{"formula": "tungsten mononitride (WN)", "sg": "No. 221", "case": "W-site Mo, chemical potentials bounded by the elemental phases or spontaneous vacancy formation, competing compounds not considered", "xc": "RPBE on r2SCAN geometries", "remark": "not checked against measurements", "solution energy of Mo under W-rich conditions, relative to bulk Mo [eV]": -0.02, "solution energy of Mo under N-rich conditions, relative to bulk Mo [eV]": -0.50}
{"formula": "scandium trialuminide (Al₃Sc)", "sg": "No. 221", "case": "S trapped at a vacancy of Sc, S adjacent to 4 Al and 1 Sc, including the cost of creating the Sc vacancy, relative to gas-phase S₂ and pure scandium", "xc": "r2SCAN+rVV10 on rescaled r2SCAN geometries", "remark": "not checked against measurements", "solution energy without ZPE correction [eV]": 2.04, "impurity solution energy after r2SCAN zero-point correction [eV]": 2.07}
{"formula": "cobalt disilicide (CoSi₂)", "sg": "No. 225", "case": "Si-site Ni, chemical potentials bounded by the elemental phases or spontaneous vacancy formation, competing compounds not considered", "xc": "PBEsol on r2SCAN geometries", "remark": "not checked against measurements", "solution energy of Ni under Co-rich conditions, relative to bulk Ni [eV]": 0.41, "solution energy of Ni under Si-rich conditions, relative to bulk Ni [eV]": 1.27}
{"formula": "OsAl", "sg": "Pm-3m", "case": "interstitial B, most stable site, B next to 2 Al and 4 Os, B taken from B2H6 with release of H2", "xc": "r2SCAN+rVV10 on rescaled r2SCAN geometries", "remark": "not checked against measurements", "solution energy without ZPE correction [eV]": 1.08, "impurity solution energy after r2SCAN zero-point correction [eV]": 0.77}
{"formula": "Nb₄N₃", "sg": "No. 139", "case": "Nb-site W, energetically preferred site among the inequivalent ones", "xc": "PBEsol on r2SCAN geometries", "remark": "not checked against measurements", "W impurity formation energy, referenced to bulk W and bulk Nb [eV]": 1.31}
{"formula": "tantalum diboride (TaB₂)", "sg": "No. 191", "case": "B-site Co", "xc": "PBEsol on r2SCAN geometries", "remark": "not checked against measurements", "Co impurity formation energy, referenced to bulk Co and bulk B [eV]": -0.55}
{"formula": "NiAl", "sg": "Pm-3m", "case": "Ga on Ni's site, rich limits set by the pure elements or spontaneous vacancies, ignoring other compounds", "xc": "optB86b-vdW on r2SCAN geometries", "remark": "not checked against measurements", "solution energy of Ga under Ni-rich conditions, relative to bulk Ga [eV]": 1.83, "solution energy of Ga under Al-rich conditions, relative to bulk Ga [eV]": 0.77}
{"formula": "vitreous Ta₂O₅", "case": "one H2 molecule, lowest-energy interstitial site of one cell, centre 3.15 Å from the nearest pristine host atom, shortest contact with the host H···O 2.85 Å", "xc": "rev-vdW-DF2 on r2SCAN+rVV10 geometries", "remark": "not checked against measurements; a learned potential made the glass", "dissolution energy (referenced to the free gas, negative if favorable) [eV]": -0.18}
{"formula": "interstitial Ni solute atom in organically modified silicate glass (SiCOH) with two methyl groups to every three Si", "case": "total charge +2, EF halfway between the band edges, sample mean over cells with the metal at each cell's lowest-energy site", "xc": "DD-PBE0 on r2SCAN geometries", "remark": "not checked against measurements; the glass is a bond-switching model", "insertion energy relative to an isolated Ni atom [eV]": -0.78}
{"formula": "molybdenum mononitride (MoN)", "sg": "No. 62", "case": "H trapped at a vacancy of N, hydrogen absorbed from gaseous H₂ at a site bordered by 6 Mo, counting the cost of creating the vacancy by moving one N to its elemental phase", "xc": "r²SCAN", "remark": "not checked against measurements; the defect's cell may have distorted, which slightly raises its energy", "solution energy without ZPE correction [eV]": 1.88, "solution energy E_sol including zero-point energy [eV]": 1.87}
{"formula": "methylated silica glass (SiCOH) with three Si atoms for every two methyl groups (simulation cell Si₂₇C₁₈O₄₅H₅₄)", "case": "one Ar atom, lowest-energy interstitial site of one cell, centre 2.71 Å from the nearest pristine host atom, shortest contact with the host Ar···H 2.83 Å", "xc": "r2SCAN on r2SCAN+rVV10 geometries", "remark": "not checked against measurements; the glass is a bond-switching model", "dissolution energy (referenced to the free gas, negative if favorable) [eV]": 0.01}
{"formula": "SiBCN glass (H atomic fraction 8%, model stoichiometry Si₂₈B₂₄N₅₄C₈H₁₀)", "case": "one NH3 molecule, lowest-energy interstitial site of one cell, centre 1.88 Å from the nearest pristine host atom, shortest contact with the host N···B 1.57 Å", "xc": "r2SCAN on r2SCAN+rVV10 geometries", "remark": "not checked against measurements; the glass is a bond-switching model; for the intact gas, which may also react with the glass", "dissolution energy (referenced to the free gas, negative if favorable) [eV]": -0.93}
{"formula": "interstitial Al in organosilicate glass (SiCOH) with CH₂ making up a quarter of the inter-silicon bridges", "case": "q = 0, average of the lowest-energy sites of the cells", "xc": "DD-PBE0 on r2SCAN geometries", "remark": "not checked against measurements; the glass is a bond-switching model", "insertion energy relative to an isolated Al atom [eV]": -1.26}
{"formula": "an extra Cu atom in amorphous HfO2", "case": "charge +1, Fermi level at mid-gap, mean over cells' lowest sites", "xc": "PBEsol on r2SCAN geometries", "remark": "not checked against measurements; a learned potential made the glass; the glass settled further in some cells", "formation energy in the Cu-rich limit (bulk Cu reference) [eV]": 0.84, "insertion energy relative to an isolated Cu atom [eV]": -3.24}
{"formula": "an extra Cu atom in amorphous Ta50N32O18", "case": "relaxed from the largest voids, mean over sites", "xc": "PBEsol on r2SCAN geometries", "remark": "not checked against measurements; a learned potential made the glass; the glass settled further at some sites", "formation energy in the Cu-rich limit (bulk Cu reference) [eV]": 1.00}
{"formula": "hydrogenated amorphous SiC with 42 atomic percent hydrogen (simulated as Si₄₀C₄₄H₆₀)", "case": "one HCl molecule, lowest-energy interstitial site of one cell, centre 2.25 Å from the nearest pristine host atom, shortest contact with the host H···C 1.79 Å", "xc": "r2SCAN+rVV10", "remark": "not checked against measurements; the glass is a bond-switching model; for the intact gas, which may also react with the glass", "dissolution energy (referenced to the free gas, negative if favorable) [eV]": -0.20, "ΔZPE of dissolution [eV]": 0.05}